According to r2SCAN, ScPd₅Ga (space group P4/mmm) has a bare Drude plasma energy of 4.45 eV, a lowest bare plasma energy over all polarisations of 4.39 eV, a lowest plasmon energy of 9.13 eV, a solar absorptance of an opaque sample of 46 %, a luminous transmittance of a 10 nm thick film of 15 % and a spectral width of the indefinite-permittivity range of 0.00 eV.

At the r2SCAN+rVV10 level, Y₈GeBi₃Te₄ (space group R3̄m) shows a bare Drude plasma energy of 3.87 eV, a lowest plasmon energy of 1.09 eV, a transparency bandwidth above the plasmon resonance of 0.00 eV, a solar absorptance of an opaque sample of 62 %, a luminous transmittance of a 10 nm thick film of 40 % and a spectral width of the indefinite-permittivity range of 0.00 eV.

At the r2SCAN level, Ca₄Pd₂Pt (space group R3̄m) shows a bare Drude plasma energy of 3.24 eV, a lowest plasmon energy of 9.79 eV, a −ε_1/ε_2 at 633 nm of 0.36, a solar absorptance of an opaque sample of 40 %, a luminous transmittance of a 10 nm thick film of 35 % and a spectral width of the indefinite-permittivity range of 0.00 eV.

At the r2SCAN level, ZrAu4Al3 (space group R-3m) shows a bare Drude plasma energy of 4.66 eV, a lowest bare plasma energy over all polarisations of 3.88 eV, a lowest plasmon energy of 15.12 eV, a −ε_1/ε_2 at 633 nm of 0.21, a solar absorptance of an opaque sample of 37 % and a luminous transmittance of a 10 nm thick film of 18 %.

At the r2SCAN level, SrPtAuGa₂ (space group P4/nmm) shows a bare Drude plasma energy of 4.90 eV, a lowest bare plasma energy over all polarisations of 3.83 eV, a lowest plasmon energy of 11.96 eV, a −ε_1/ε_2 at 633 nm of 0.74, a solar absorptance of an opaque sample of 31 % and a luminous transmittance of a 10 nm thick film of 29 %.

According to r2SCAN, Zr₂NbGe (space group P4/mmm) has a bare Drude plasma energy of 3.90 eV, a lowest bare plasma energy over all polarisations of 3.43 eV, a lowest plasmon energy of 10.15 eV, a solar absorptance of an opaque sample of 42 %, a luminous transmittance of a 10 nm thick film of 19 % and a spectral width of the indefinite-permittivity range of 0.00 eV.

According to r2SCAN, ordered Ni₃Sn₀.₅Ge₀.₅ (space group P6̄m2) has a bare Drude plasma energy of 4.07 eV, a lowest bare plasma energy over all polarisations of 3.24 eV, a lowest plasmon energy of 17.42 eV, a −ε_1/ε_2 at 633 nm of 0.31, a solar absorptance of an opaque sample of 38 % and a luminous transmittance of a 10 nm thick film of 27 %.

According to r2SCAN, Ti2RhPtCu2Al2 (space group P-4m2) has a bare Drude plasma energy of 3.05 eV, a lowest plasmon energy of 16.09 eV, a −ε_1/ε_2 at 633 nm of 0.10, a solar absorptance of an opaque sample of 48 %, a luminous transmittance of a 10 nm thick film of 27 % and a spectral width of the indefinite-permittivity range of 0.00 eV.

At the r2SCAN level, ScNi2Ga2 (space group I4/mmm) shows a bare Drude plasma energy of 4.52 eV, a lowest bare plasma energy over all polarisations of 3.61 eV, a lowest plasmon energy of 14.60 eV, a −ε_1/ε_2 at 633 nm of 0.34, a solar absorptance of an opaque sample of 39 % and a luminous transmittance of a 10 nm thick film of 38 %.

At the r2SCAN level, HfTa₂Fe₃ (space group P4/mmm) shows a bare Drude plasma energy of 3.89 eV, a lowest bare plasma energy over all polarisations of 2.92 eV, a lowest plasmon energy of 20.42 eV, a solar absorptance of an opaque sample of 42 %, a luminous transmittance of a 10 nm thick film of 19 % and a spectral width of the indefinite-permittivity range of 0.00 eV.

At the r2SCAN level, Ca2YAg3 (space group P4/mmm) shows a bare Drude plasma energy of 4.86 eV, a lowest bare plasma energy over all polarisations of 4.02 eV, a lowest plasmon energy of 10.28 eV, a −ε_1/ε_2 at 633 nm of 0.69, a solar absorptance of an opaque sample of 33 % and a luminous transmittance of a 10 nm thick film of 52 %.

According to r2SCAN, Cu₂NiSi (space group I4̄m2) has a bare Drude plasma energy of 7.24 eV, a lowest bare plasma energy over all polarisations of 6.98 eV, a lowest plasmon energy of 18.72 eV, a −ε_1/ε_2 at 633 nm of 0.28, a solar absorptance of an opaque sample of 34 % and a luminous transmittance of a 10 nm thick film of 33 %.